A15 Nb3Ge (Pm-3n) by GGA-PBEsol → incompressibility 188 GPa
CsVN₂ (Fd-3m), under uniaxial strain of +1% in the [110] direction by vdW-DF3-opt1 → average volume per atom 17.9 Å^3/atom
Mg₅ZrTa₃ (C2) by HSE → DOS within ~0.4 eV of E_F 0.421 states/eV per atom
Cs₂CdGeO₄ (I-4) by r²SCAN (remark: doubtful) → reciprocal of the direction-averaged inverse hole effective mass 3.464 m_e
Mg₃IrO₆ (R-3), (0001) biaxial strain, ε = +2% by GGA-PBEsol → refractive index n (λ = 589 nm) 1.516, refractive index n (λ = 193 nm) 1.861
Si₂C₃ (C2/m), under uniaxial strain of +1% in the [100] direction by TASK → reciprocal of the direction-averaged inverse hole effective mass 0.383 m_e
B₂Al₅P₇ (R3m), P = 6 GPa by HSE → calculated minimum direct band gap 2.190 eV
Fr₂AsOF₅ (I4mm), P = 1.5 GPa by HSE → calculated band-gap energy 5.23 eV
InAl4P4As (I-4) by MACE-MPA-0 (machine-learned potential) → frequency of the lowest Γ-point optical mode (negative values denote imaginary frequencies) 104.4 cm-1
Ti₅In (Cmmm), under uniaxial strain of +0.75% in the [010] direction by mBEEF → DOS within ~0.2 eV of E_F 1.311 states/eV per atom
MgPt₄PdSb (P4/mmm), (001) biaxial strain, ε = -1.5% by HSEsol → calculated band-gap energy 0.00 eV
AlBPSb (Pm), (001) biaxial strain, ε = -2% by r²SCAN (remark: doubtful: the k-mesh, or the interpolation on it, may be too coarse) → DOS within ~0.2 eV of E_F 0.140 states/eV per atom